## orthorhombic silver copper sulfide (010)/rhombohedral sodium yttrium sulfide (10-14) junction
r²SCAN+rVV10 with HSE06 band edges results
valence offset (film less substrate): -0.165 eV
conduction offset (film less substrate): -2.22 eV

## orthorhombic tin tungstate (110)/triclinic HZO(101) [baddeleyite (-101)] junction
r²SCAN+rVV10 with HSE06 band edges results
valence offset (film less substrate): 2.52 eV
conduction offset (film less substrate): -1.07 eV

## cubic germanium telluride (100)/hexagonal boron nitride (0001) junction
r²SCAN+rVV10 with HSE06 band edges results
valence offset (film less substrate): 2.55 eV
conduction offset (film less substrate): -2.69 eV

## P-421m BaTe3(101) on P63mc PbI2(0001)
r²SCAN+rVV10 with HSE06 band edges results
valence offset (film less substrate): 0.918 eV
conduction offset (film less substrate): 0.102 eV

## tetragonal silver gallium selenide (101)/titanium dioxide (110) (P42/mnm) junction
r²SCAN+rVV10 with HSE06 band edges results
valence offset (film less substrate): 2.65 eV
conduction offset (film less substrate): 0.660 eV

## cubic strontium sulfide (100)/tetragonal germanium dioxide (100) junction
r²SCAN+rVV10 with HSE06 band edges results
valence offset (film less substrate): 1.34 eV
conduction offset (film less substrate): 1.01 eV

## tetragonal zinc gallium selenide (100)/cubic mercuric fluoride (100) junction
r²SCAN+rVV10 with HSE06 band edges results
valence offset (film less substrate): 2.34 eV
conduction offset (film less substrate): 2.28 eV

## cubic magnesium ditelluride (110)/orthorhombic antimony selenide (100) junction
r²SCAN+rVV10 with HSE06 band edges results
valence offset (film less substrate): 0.400 eV
conduction offset (film less substrate): 0.802 eV

## cubic rubidium oxide (110)/cubic strontium titanate (110) junction
r²SCAN+rVV10 with HSE06 band edges results
valence offset (film less substrate): 2.39 eV
conduction offset (film less substrate): 1.80 eV

## C2/m Ga2O3(100) on Pbcn Rh2S3(100)
r²SCAN+rVV10 with HSE06 band edges results
valence offset (film less substrate): -2.90 eV
conduction offset (film less substrate): 0.125 eV

## rhombohedral CaSnF6(01-12)/orthorhombic ScAlN2(100) [wurtzite (11-20)] junction
r²SCAN+rVV10 with HSE06 band edges results
valence offset (film less substrate): -3.86 eV
conduction offset (film less substrate): -0.100 eV

## orthorhombic antimony selenide (100)/orthorhombic AlInN2(100) [wurtzite (11-20)] junction
r²SCAN+rVV10 with HSE06 band edges results
valence offset (film less substrate): 1.48 eV
conduction offset (film less substrate): 0.309 eV